a-InGaZnO4 (cooling rate 3 K/ps), Zn atom (bonded to 4 O; 2.81 Å from the defect) at interstitial H (charge -1; as a hydroxyl; nearest metals Ga at 2.4 Å, Zn at 2.5 Å, Ga at 2.5 Å, Zn at 2.7 Å and Zn at 2.8 Å) by HSE06 on r2SCAN geometries (remark: such values missed their lab check; a learned potential made the glass; it may ionize in a larger cell; metals trap two of the electrons, and in HSE06 such forms are almost never as stable as charge +1; includes a lasting rearrangement of the glass) -> ⁶⁷Zn NMR quadrupolar coupling parameter C_Q -21.0 MHz